Simulation summary

[BSE on r2SCAN] Si2ON2 (Cmc21): N K-edge XLD = 2.92 Mb, Bethe-Salpeter exciton binding energy Eb of the first N 1s absorption peak = 0.0 eV
[BSE on r2SCAN] CNOF5 (P1): N K-edge XLD = 24.16 Mb, Bethe-Salpeter exciton binding energy Eb of the first N 1s absorption peak = 9.7 eV
[BSE on r2SCAN] Ga3N2O2F11 (P-1): N K-edge XLD = 26.00 Mb, Bethe-Salpeter exciton binding energy Eb of the first N 1s absorption peak = 7.8 eV
[BSE on r2SCAN] (NO)(SO2)(BF4) (P1): N K-edge XLD = 25.98 Mb, Bethe-Salpeter exciton binding energy Eb of the first N 1s absorption peak = 8.0 eV
[BSE on r2SCAN] CaAl3(NO2)F12 (C2/m): N K-edge XLD = 23.31 Mb, Bethe-Salpeter exciton binding energy Eb of the first N 1s absorption peak = 10.1 eV
[BSE on r2SCAN] NF3·HF (P-1): N K-edge XLD = 22.45 Mb, Bethe-Salpeter exciton binding energy Eb of the first N 1s absorption peak = 8.9 eV
[BSE on r2SCAN] Al9O12(NO2)F2 (P1): N K-edge XLD = 22.66 Mb, Bethe-Salpeter exciton binding energy Eb of the first N 1s absorption peak = 7.9 eV
[BSE on r2SCAN] BNSO5F2 (P1): N K-edge XLD = 25.45 Mb, Bethe-Salpeter exciton binding energy Eb of the first N 1s absorption peak = 7.3 eV